r2SCAN+rVV10 run on K2MgSnSe4 in I-42m finished: in-plane (ab) hole effective mass = 0.81 m0, mh* along c = 1.7 m0
r2SCAN+rVV10 run on triclinic C13H9ClCu2N4 in P-1, no. 2 finished: m*h (7° off [011]) = 11 m0, m*h (10° off [01−1]) = 29 m0
r²SCAN run on rhombohedral Ba2CaC6O6N6 in R-3, no. 148 finished: in-plane (ab) hole effective mass = 5.2 m0, mh* along c = 26 m0
r2SCAN+rVV10 run on K4AsBr in I41/amd finished: in-plane (ab) hole effective mass = 7.0 m0, mh* along c = 1.4 m0
r2SCAN+rVV10 run on PbSe in Cm finished: m* of holes at 4° from the normal to (001) = 0.27 m0, effective mass of holes in the b direction = 0.52 m0, effective mass of holes at 4° to the a-axis = 5.7 m0; vs lab value: PbSe (Fm-3m): hole mass 0.34 m_e (300 K)
r2SCAN+rVV10 run on triclinic ZnCl2·3H2O in P-1, no. 2 finished: m*h (4° off [10−1]) = 1.5 m0, hole effective mass mh* at 27° from the (100) normal = 4.3 m0
r²SCAN run on tetragonal CaMg30ZnO32 in P4/mmm, no. 123 finished: in-plane (ab) hole effective mass = 3.9 m0, mh* along c = 13 m0
r2SCAN+rVV10 run on triclinic C26H34N2O4 in P1, no. 1 finished: effective mass of holes at 11° to the a-axis = 20 m0, m*h (14° off [011]) = 25 m0
r²SCAN run on trigonal CsRuInH6 in P312, no. 149 finished: in-plane (ab) hole effective mass = 5.2 m0
r2SCAN+rVV10 run on monoclinic Cs3Tb2DyTe6 in C2/m, no. 12 finished: effective mass of holes in the b direction = 0.37 m0, hole eff. mass (a direction) = 0.37 m0, out-of-plane hole effective mass (⊥ ab) = 2.7 m0
r2SCAN+rVV10 run on tetragonal Cs3BeCl5 in I4/mcm, no. 140 finished: in-plane (ab) hole effective mass = 3.2 m0, mh* along c = 3.6 m0
r2SCAN+U+rVV10 run on monoclinic VO(HPO4)·2H2O in P21/c, no. 14 finished: effective mass of holes in the b direction = 15 m0
r²SCAN run on monoclinic CsNaRu2O8 in C2/m, no. 12 finished: hole effective mass mh* at 10° from the (100) normal = 21 m0, effective mass of holes in the b direction = 22 m0, hole effective mass at 10° from the c axis = 49 m0
r2SCAN+U run on InTi2(PO4)3 in R-3c finished: in-plane (ab) hole effective mass = 9.4 m0, mh* along c = 2.5 m0
r2SCAN+rVV10 run on monoclinic K2Tl3Br5 in C2/m, no. 12 finished: effective mass of holes at 6° to the a-axis = 1.2 m0, m* of holes at 6° from the normal to (001) = 2.9 m0, effective mass of holes in the b direction = 4.1 m0
r²SCAN run on monoclinic Na3Y2NpS6 in C2/m, no. 12 finished: hole effective mass mh* at 19° from the (100) normal = 21 m0, effective mass of holes in the b direction = 25 m0
r2SCAN+rVV10 run on monoclinic K2(SH)I in P21/m, no. 11 finished: effective mass of holes in the b direction = 1.7 m0, m*h (24° off [101]) = 4.8 m0, m*h (7° off [10−1]) = 6.0 m0
r²SCAN run on orthorhombic BaCaSn2O6 in Pmc21, no. 26 finished: effective mass of holes in the b direction = 2.5 m0, mh* along c = 2.7 m0, hole eff. mass (a direction) = 3.0 m0
r²SCAN run on monoclinic Li3Rh2PuS6 in C2/m, no. 12 finished: effective mass of holes in the b direction = 4.1 m0, hole eff. mass (a direction) = 4.9 m0, out-of-plane hole effective mass (⊥ ab) = 23 m0
r2SCAN+U+rVV10 run on triclinic Tl2GaCrCl6 in P-1, no. 2 finished: effective mass of holes at 11° to the a-axis = 0.37 m0, hole mass 17° off the (010) normal = 0.43 m0, m* of holes at 7° from the normal to (001) = 0.52 m0
r²SCAN run on Na3Ag3CdCl8 in R-3m finished: in-plane (ab) hole effective mass = 5.7 m0, mh* along c = 2.7 m0
r2SCAN+rVV10 run on orthorhombic TeOF2 in Pca21, no. 29 finished: mh* along c = 1.9 m0, hole eff. mass (a direction) = 5.0 m0
r2SCAN+U run on triclinic Ca5Y3Mn3Ti5O24 in P1, no. 1 finished: hole effective mass along [110] = 0.58 m0, m*h (2° off [1−10]) = 4.1 m0, mh* along c = 27 m0
r2SCAN+rVV10 run on triclinic KYGe2Cl8 in P-1, no. 2 finished: m*h (12° off [1−10]) = 0.89 m0, m* of holes at 19° from the normal to (001) = 2.4 m0, m*h (20° off [110]) = 4.7 m0